crystal  space group  system  method  remark  result  lab value
Cr3AgO8  P-1  -  r2SCAN+rVV10  -  largest spin moment on one atom 2.402 μB  -
Ta2Co6B  Fm-3m  -  TM  doubtful: the average over energy may be far from the value at the Fermi level itself, and can even change the other way  spin polarisation near the Fermi level -23.73 %  -
AgCu2SnSe4  I-42m  Bi atom occupying a Sn lattice site, 1 of 4 replaced  r2SCAN meta-GGA  -  density of states within about 0.4 eV of the Fermi level 0.511 states/eV per atom  -
ZrRhAs  F-43m  neutral antisite Zr on the Rh sublattice, 24-atom supercell  WC  -  net spin moment of the cell 3.074 μB; largest spin moment on one atom 0.556 μB  -
Pt3Ni4  R3m  (11-20) surface, 6.6 Å film  PET-OMat-S (machine-learned potential)  -  surface energy 2.18 J/m²  -
Cs2CaCl2I2  I4/mmm  -  HSE06 hybrid DFT  -  lattice constant a 5.512 Å; lattice constant c 19.36 Å; density 3.560 g/cm³; mean distance to the nearest neighbour 3.160 Å; mean distance from I to its nearest neighbour 3.145 Å  -
Sc3SnCN  P-3m1  neutral Sc vacancy (next to 6 N), 36-atom cell, chemical potentials of the pure elements  DFT (PBEsol)  doubtful  formation energy 4.67 eV  -
triclinic CaGe2O5  -  Re atom occupying a Ca lattice site, 1 of 4 replaced  r2SCAN meta-GGA  doubtful  largest spin moment on one atom 1.800 μB  -
Rb2CaBr4  C2/m  Te atom occupying a Br lattice site (next to 2 Ca), 1 of 20 replaced  r2SCAN meta-GGA  -  substitution energy 3.04 eV  -
Zr2Rh2Ag  P4/mbm  -  SevenNet-l3i5 (machine-learned potential)  -  bulk modulus 135 GPa  -
Ca2CdSb2  Pnma  (110) surface, 7.7 Å film  AM05  -  ionization potential 3.61 eV  -
MoNiB2  P21/m  neutral C at an interstitial site, 32-atom cell, chemical potentials of the pure elements  HSE06 hybrid DFT  doubtful: it includes the strain energy of another functional's geometry  formation energy 3.41 eV  -
Ta5Ru6Cu  Immm  neutral H at an interstitial site, 24-atom cell, chemical potentials of the pure elements  PET-OMat-S (machine-learned potential)  -  formation energy 0.62 eV  -
W3SiGe5  C2  -  DFT (PBEsol)  -  bulk modulus 198 GPa  -
HfMoAs  P31m  Sn atom occupying an As lattice site (9-fold site), 1 of 9 replaced  HSE12s  -  density of states within about 0.4 eV of the Fermi level 0.392 states/eV per atom  -
Hf10Ga6C  P-31m  (10-11) surface, 8.7 Å film  HISS  -  work function 3.57 eV  -
Ga4AlAsSb4  Cm  -  PET-OMat-S+D3(BJ) (machine-learned potential)  -  elastic Debye temperature 265.7 K  -
LiSrBO3  P21/c  -  HSE06 hybrid DFT  -  theoretical widest gap near the Fermi level 6.230 eV; theoretical gap between filled and empty levels 6.230 eV  LiSrBO3 (P21/c): optical gap = 5.81 eV (powder, Gd-doped phosphor study, sol-gel, diffuse reflectance)
Pb7SnSe8  P-1  -  DFT (PBEsol)  -  theoretical gap between filled and empty levels 0.000 eV  -
Ca2Pd4AgSb3  P-4m2  In atom occupying a Pd lattice site (site 1 of 3), 25% In-doped  r2SCAN meta-GGA  -  density of states within about 0.4 eV of the Fermi level 0.325 states/eV per atom  -
SrRuSi3  I4mm  neutral Si vacancy (4-fold site), 25-atom cell, chemical potentials of the pure elements  r2SCAN meta-GGA  -  formation energy 1.99 eV  -
Cs4In2SeCl9  Cm  pair in the far arrangement  SCAN0  -  theoretical gap between filled and empty levels 2.639 eV; net spin moment of the cell 2 μB; largest spin moment on one atom 0.557 μB  -
HfTaAu(100) surface  P4/nmm  10.3 Å thin film  DFT (PBEsol)  -  work function 3.96 eV  -
Pt2CuIn4(11-20) surface  R-3m  10.7 Å thin film  HSE06 hybrid DFT  -  density of states within about 0.2 eV of the Fermi level 0.381 states/eV per atom  -